Calculated properties

amorphous SiO₂ with 4.1 OH/nm², reaction O-H* + LaCp3 → O-La(C5H5)2* + CpH (LaCp3 = tris(cyclopentadienyl)lanthanum) at a full inhibitor layer of (dimethylamino)trimethylsilane (bound by SiMe3(NMe2) + H* → SiC3H9* + C2H7N; 2.8 per nm²), less one molecule per cell,, 1.45 nm² of surface per supercell
functional: optB88-vdW//r2SCAN+rVV10
remark: not checked against measurements; one patch of a glass that a learned potential made; the slab has a lower form
TS energy relative to separated reactants: -0.62 eV
reaction barrier from the adsorbed state: 0.66 eV
inhibitor-induced shift in transition-state energy (inhibited minus uninhibited surface, each at its best site): 0.52 eV
reaction energy to the adsorbed products, relative to the separated reactants: -1.08 eV
ΔE_rxn (separated reactants → separated products): -0.68 eV

amorphous HfO₂ with 6.7 OH/nm², reaction O-H* + Hf(NEtMe)4 → O-Hf(NEtMe)3* + HNEtMe (Hf(NEtMe)4 = tetrakis(ethylmethylamido)hafnium), surface cell area 1.19 nm², p = 10 Pa
functional: transition-state theory on optB88-vdW//r2SCAN+rVV10
remark: r2SCAN+rVV10 missed its lab check on sticking probabilities; an upper limit; crowded by its periodic images; includes a rearrangement of the surface; one patch of a glass that a learned potential made
log10 of the first-order rate constant for reaction of the adsorbed species, in s⁻¹, at 250 °C: 12.4

amorphous MoO3 with 4.1 OH per nm² (a model of molybdenum's native oxide), carrying the product of O-H* + Ru(acac)2(CO)2 → O-Ru(acac)(CO)2* + Hacac, reaction Ru(acac)(CO)2* + H2 → RuH(CO)2* + Hacac, surface cell area 1.46 nm², p = 10 Pa
functional: transition-state theory on optB88-vdW//r2SCAN+rVV10
remark: not checked against measurements; a lower path may exist; one patch of a glass that a learned potential made; the precursor's own reaction is doubtful
base-10 logarithm of the per-site net rate in s⁻¹ at 150 °C, assuming no competing reactions: -18.1
base-10 logarithm of the per-site net rate in s⁻¹ at 250 °C, assuming no competing reactions: -13.8
base-10 logarithm of the per-site net rate in s⁻¹ at 350 °C, assuming no competing reactions: -10.9
base-10 logarithm of the per-site net rate in s⁻¹ at 450 °C, assuming no competing reactions: -8.8

TiN(100) (clean surface), bis(ethylcyclopentadienyl)ruthenium adsorbed on a full inhibitor layer of butylsilane (bound by SiH3(nBu) → SiC4H11* + ½ H2; 5.6 per nm²), less one molecule per cell,, 1.78 nm² of surface per supercell
functional: transition-state theory on rev-vdW-DF2//r2SCAN+rVV10
remark: not checked against measurements; with estimated vibrations
150 °C rate constant for desorption as the intact molecule, as log10(k/s⁻¹): 12.9

clean Cu(111), reaction Ru(dmpd)2 → Ru(dmpd)* + dmpd* (Ru(dmpd)2 = bis(2,4-dimethylpentadienyl)ruthenium) at a full inhibitor layer of aniline (bound by aniline → C6H6N* + ½ H2; 5.4 per nm²), less one molecule per cell,, surface cell area 1.48 nm², p = 10 Pa
functional: transition-state theory on r2SCAN+rVV10
remark: not checked against measurements; a surface atom is drawn up, over an unknown barrier; from a constrained structure, not a true saddle; the final products' energy is unknown; the inhibitors move aside, over an unknown barrier; with estimated vibrations
base-10 logarithm of the per-site net rate in s⁻¹ at 150 °C, assuming no competing reactions: -36.3
base-10 logarithm of the per-site net rate in s⁻¹ at 250 °C, assuming no competing reactions: -29.5
base-10 logarithm of the per-site net rate in s⁻¹ at 350 °C, assuming no competing reactions: -24.9

amorphous WO₃ with 4.1 OH/nm² (model of the native oxide on W), reaction O-H* + MoCl5 → O-MoCl4* + HCl at a full inhibitor layer of ethanol (bound by EtOH + OH* → C2H5O* + H2O; 3.4 per nm²), surface cell area 1.46 nm², p = 10 Pa
functional: transition-state theory on r2SCAN+rVV10
remark: not checked against measurements; a surface atom is drawn up, over an unknown barrier; from a constrained structure, not a true saddle; one patch of a glass that a learned potential made; the products lie above the transition state; with estimated vibrations
base-10 logarithm of the per-site net rate in s⁻¹ at 250 °C, assuming no competing reactions: 2.1
base-10 logarithm of the per-site net rate in s⁻¹ at 400 °C, assuming no competing reactions: 2.0
base-10 logarithm of the per-site net rate in s⁻¹ at 550 °C, assuming no competing reactions: 1.9

bare Ru(0001), reaction Co(CO)3(NO) → Co(CO)2(NO)* + CO* at a full inhibitor layer of (dimethylamino)trimethylsilane (bound by SiMe3(NMe2) → SiC5H14N* + ½ H2; 1.9 per nm²), 1.57 nm² cell, gas at 10 Pa
functional: transition-state theory on optB88-vdW//r2SCAN+rVV10
remark: not checked against measurements; from a constrained structure, not a true saddle; the inhibitors move aside, over an unknown barrier; the top may be a constrained point on the way into the layer; with estimated vibrations
base-10 logarithm of the per-site net rate in s⁻¹ at 150 °C, assuming no competing reactions: -1.8
base-10 logarithm of the per-site net rate in s⁻¹ at 250 °C, assuming no competing reactions: -1.9
base-10 logarithm of the per-site net rate in s⁻¹ at 350 °C, assuming no competing reactions: -1.9

amorphous Al₂O₃ with 7.2 OH/nm², functionalized by O-H* + MoOF₄ → O-MoOF₃* + HF, reaction MoOF3* + H2 → MoHF3(OH)*, surface cell area 1.11 nm², p = 10 Pa
functional: transition-state theory on rev-vdW-DF2//r2SCAN+rVV10
remark: not checked against measurements; a lower path may exist; one patch of a glass that a learned potential made; the product can fall back, so it assumes a further step that takes 1 s; the slab has a lower form; with estimated vibrations
base-10 logarithm of the per-site net rate in s⁻¹ at 150 °C, assuming no competing reactions: -25.1
base-10 logarithm of the per-site net rate in s⁻¹ at 250 °C, assuming no competing reactions: -22.6
base-10 logarithm of the per-site net rate in s⁻¹ at 350 °C, assuming no competing reactions: -20.8
base-10 logarithm of the per-site net rate in s⁻¹ at 450 °C, assuming no competing reactions: -19.6